Computed values

Q: What does DFT-r2SCAN give for a dilute oxygen atom occupying a phosphorus lattice site in hexagonal molybdenum phosphide?
A: The ΔH$_{sol}$ at saturation is 2.47 eV, the volume change ΔV is -2.4 Å³ per solute atom and the strongest solute–vacancy binding energy among neighboring sites is 0.85 eV.

Task: estimate the DFT-r2SCAN result for a dilute fluorine atom occupying a boron lattice site in AlB2-type tantalum diboride.
Answer: ΔH$_{sol}$ at saturation 4.46 eV, volume change ΔV 7.7 Å³ per solute atom and strongest solute–vacancy binding energy among neighboring sites 1.24 eV